DFT results

## AgCl(100), reaction Ag(NH3)* + NH3(g) → Ag(NH3)2* at a top Ag atom (originally bonded to 4 Cl), 1.81 nm² surface cell
HSE06-D3(BJ)//r2SCAN+rVV10 results
remark: not checked against measurements; a state is an ion pair, not a neutral adsorbed molecule; a state may be metastable; the whole slab distorted, so it may not be the real surface
energy change on ligand uptake: -0.62 eV

## hydrogen-occupied oxygen vacancy (one H) in a-In-Ga-Zn-O, metal atomic ratio In:Ga:Zn = 1:1:2, average over sites
r2SCAN + transition-state theory results
remark: a learned potential made the glass; not checked against measurements
log10 hopping rate [s⁻¹], metal-bound H to OH, lowest-Ea hop, charge state +1, 100 °C: -1.2
log10 hopping rate [s⁻¹], metal-bound H to OH, lowest-Ea hop, charge state +1, 250 °C: 2.9
log10 hopping rate [s⁻¹], metal-bound H to OH, lowest-Ea hop, charge state +1, 400 °C: 5.2